DFT results

Formula; Method; Result
CHCHCHCHC* + O* → CCHCHCHC* + OH* on Ru(0001); rev-vdW-DF2; "transition-state C–H bond length for the bond being broken 1.47 Å; length of the forming H-O bond in the transition state 1.29 Å; TS imaginary mode frequency with a frozen slab (absolute value) 1582 cm-1; Q_ads^TS (Bader, net) -1.57 e; ZPE correction to the forward barrier -0.13 eV"
Mo(110): cyclo[CCCCHCH(O)CH]* → cyclo[CCCCCH(O)CH]* + H*; rev-vdW-DF2; "transition-state C–H bond length for the bond being broken 1.56 Å; TS imaginary mode frequency with a frozen slab (absolute value) 1134 cm-1; Q_ads^TS (Bader, net) -2.85 e; ZPE correction to the forward barrier -0.18 eV"